clean amorphous InGaZnO4 surface, surface Zn atom (bonded to 3 O, and to O of the adsorbate; 2.7 Å below the adsorbate-free surface's top heavy atom) beside intact adsorbed H2O2, coverage 0.86 per nm² by r2SCAN+rVV10 (remark: one small patch, and a learned potential made the glass; at best metastable, as a reacted form is lower) => shortest bond length Zn-O 1.93 Å, longest bond length Zn-O 1.96 Å, bond length Zn-O (to the adsorbate) 2.10 Å
bare wurtzite ZnO(10-10), surface Zn atom (bonded to 3 O, and to Cl of the adsorbate; level with the adsorbate-free surface's top heavy atom; one of 3 alike) beside the adsorbed product of the step MoO2Cl* → MoO2* + Cl* (earlier: MoO2Cl2 dissociates at its bond to Cl), coverage 0.75 per nm² by r2SCAN+rVV10 (remark: the product may have lower forms) => shortest bond length Zn-O 1.97 Å, longest bond length Zn-O 1.99 Å, bond length Zn-Cl (to the adsorbate) 2.34 Å